Ir(111) with a quarter monolayer of O adsorbed at fcc hollows in a (2×2) pattern, surface Ir atom (bonded to 9 Ir, and to Cl of the adsorbate; 1.2 Å below the adsorbate-free surface's top heavy atom) beside intact adsorbed GeCl4, adsorption density 0.98 nm⁻² | r2SCAN+rVV10 (remark: at best metastable, as a reacted form is lower) | shortest bond length Ir-Ir 2.70 Å | longest bond length Ir-Ir 2.75 Å | bond length Ir-Cl (to the adsorbate) 2.40 Å
amorphous In-Ga-Zn oxide (In:Ga:Zn = 2:3:1), O atom (bonded to 2 In and 2 Zn at 2.03 to 2.16 Å), defect-free, quenched sample 7 | r2SCAN with semicore states (remark: such values missed their lab check; a learned potential made the glass) | quadrupole coupling C_Q of ¹⁷O 3.06 MHz
zinc-blende gallium arsenide, H_i–Si_Ga center, charge +1, spin 1/2, about C3v symmetry, nucleus: Ga with 4 As at 2.43 to 2.45 Å, 2.43 Å from the atom with the most spin, mean of 3 alike | DD-PBE0 on HSE06 geometries (remark: this charge is never the stable one) | net spin on the atom (in its Voronoi cell) 0.005 electrons
MoN(PF3)* → Mo(PF3)* + N* on the Mo/N-terminated β-Mo2N(001) surface | harmonic transition-state theory on rev-vdW-DF2 (remark: this method missed its lab check on barriers) | log10 of the backward rate constant in s⁻¹ (300 °C, per site at unit coverages) 5.0